Formula  Symmetry  Case  Theory  Remark  Result
V5OsSi2  P-4m2  -  DFT (PBEsol)  -  density of states within about 0.2 eV of the Fermi level 0.489 states/eV per atom; shear modulus (Hill average) 144.8 GPa; Young's modulus (Hill average) 361.9 GPa; elastic constant C11 434.0 GPa; elastic constant C12 151.0 GPa; elastic constant C13 123.4 GPa
Fe5Si  P-62m  +1% biaxial strain in the (0001) plane  BLYP  -  density of states within about 0.2 eV of the Fermi level 1.227 states/eV per atom; spin polarisation near the Fermi level -54.34 %; largest spin moment on one atom 2.412 μB
Co2Ag3Ni3  Amm2  -  HSE03  -  density of states within about 0.2 eV of the Fermi level 0.270 states/eV per atom; spin polarisation near the Fermi level -19.89 %; largest spin moment on one atom 2.172 μB
TaCdI4  C2/m  -  vdW-DF-C09  doubtful: a missing or small moment may come from starting with too little spin, or none  density of states within about 0.2 eV of the Fermi level 0.595 states/eV per atom